Computed values

Q: What does r2SCAN meta-GGA give for a Zn atom (bonded to 4 O; 3.38 Å from the defect) at an O vacancy holding one H (charge +1; as H on metal; the missing O was bonded to 1 In, 1 Ga and 2 Zn; nearest metals Ga at 1.9 Å, Zn at 2.0 Å, In at 2.1 Å, Zn at 2.6 Å and Ga at 3.5 Å) in InGaZnO4 quenched into the amorphous state at 270 K ps⁻¹ (remark: such values missed their lab check; a learned potential made the glass)?
A: The nuclear quadrupole coupling constant C_Q of ⁶⁷Zn is 37.3 MHz and the ηQ is 0.84.

Task: estimate the HSE06 on r²SCAN geometries result for a Zn atom (bonded to 4 O; 2.82 Å from the defect) at interstitial H (charge -1; as a hydroxyl; nearest metals In at 2.6 Å, Zn at 2.7 Å, In at 2.8 Å, Zn at 2.8 Å and Zn at 2.9 Å) in a-In-Zn-O (cation ratio In:Zn = 1:2) (remark: such values missed their lab check; a learned potential made the glass; metals trap two of the electrons, and in HSE06 such forms are almost never as stable as charge +1; includes a lasting rearrangement of the glass).
Answer: nuclear quadrupole coupling constant C_Q of ⁶⁷Zn 14.7 MHz

Q: What does r2SCAN meta-GGA give for a Zn atom (bonded to 6 O; to 5 O without the defect; 3.70 Å from the defect) at interstitial H (charge -1; as H on metal; nearest metals Zn at 1.6 Å, Zn at 1.8 Å, Zn at 2.8 Å, Zn at 3.2 Å and Ga at 3.3 Å) in a-Ga-Zn-O (cation ratio Ga:Zn = 1:2) (remark: such values missed their lab check; a learned potential made the glass; usually not the lowest form at this charge; includes a lasting rearrangement of the glass; the sign means little, as η is near 1)?
A: The nuclear quadrupole coupling constant C_Q of ⁶⁷Zn is 13.2 MHz and the ηQ is 0.93.

Q: What does LAK on r²SCAN geometries give for a Zn atom (bonded to 4 O; 2.30 Å from the defect) at interstitial H (charge -1; as a hydroxyl; nearest metals Zn at 2.3 Å, Zn at 2.3 Å, Zn at 2.4 Å, Zn at 2.5 Å and Zn at 2.7 Å) in a-In-Zn-O (cation ratio In:Zn = 1:3) (remark: such values missed their lab check; a learned potential made the glass; it may ionize in a larger cell; metals trap two of the electrons, and in HSE06 such forms are almost never as stable as charge +1; includes a lasting rearrangement of the glass)?
A: The nuclear quadrupole coupling constant C_Q of ⁶⁷Zn is 26.8 MHz.

Q: What does HSE06 on r²SCAN geometries give for a Zn atom (bonded to 4 O; 3.71 Å from the defect) at an O vacancy (charge +2; the missing O was bonded to 2 In and 2 Zn; nearest metals In at 2.5 Å, Zn at 2.6 Å, Zn at 2.6 Å, Zn at 2.6 Å and In at 2.7 Å) in amorphous 5:1:6 indium-gallium-zinc oxide (remark: such values missed their lab check; a learned potential made the glass)?
A: The nuclear quadrupole coupling constant C_Q of ⁶⁷Zn is 14.6 MHz.

Q: What does LAK on r²SCAN geometries give for a Zn atom (bonded to 4 O; 3.64 Å from the defect) at interstitial H (charge -1; as a hydroxyl; nearest metals Ga at 2.5 Å, Zn at 2.7 Å, In at 2.8 Å, Ga at 3.4 Å and Zn at 3.6 Å) in amorphous 1:1:4 indium-gallium-zinc oxide (remark: such values missed their lab check; a learned potential made the glass; metals trap two of the electrons, and in HSE06 such forms are almost never as stable as charge +1; includes a lasting rearrangement of the glass)?
A: The nuclear quadrupole coupling constant C_Q of ⁶⁷Zn is -18.0 MHz.